Computed values

rev-vdW-DF2 predicts that tolbachite (copper(II) chloride) (remark: not checked against measurements; open d shells are described poorly without a U) has a ΔH_f(298 K) from Cu(s) and Cl₂(g, 1 bar), harmonic approximation of -0.628 eV/atom. r2SCAN+rVV10//rev-vdW-DF2 predicts that the bond-breaking step that turns adsorbed AlI₃ into adsorbed AlI₂ plus iodine adatom on Al/Sc-terminated Al₃Sc(111) (remark: this method puts whole depositions too far uphill) has a ΔE_rxn (species adsorbed separately) of -0.09 eV. r2SCAN + Landauer transport gives the Ti-decorated Σ9 (221)[11̄0] symmetric tilt grain boundary in fcc Rh (occupying Rh lattice sites, 1.15 solutes per nm²) (remark: this method missed its lab check on pure metals' clean boundaries; may not be converged) a solute-induced increase in specific grain boundary resistance of 0.052 fΩ m², a specific resistance of 0.456 fΩ m², an average electron reflection coefficient of 50.8 % and a Landauer conductance per unit area of 1.112 ×10¹⁵ S/m². rev-vdW-DF2 on r2SCAN+rVV10 geometries predicts that one He atom in amorphous Ta2O5 (at one cell's lowest site, centred 2.55 Å from the nearest atom of the undisturbed glass, closest contact He to O 2.59 Å) (remark: not checked against measurements; a learned potential made the glass) has a solution energy (relative to the free gas, negative if bound) of 0.02 eV.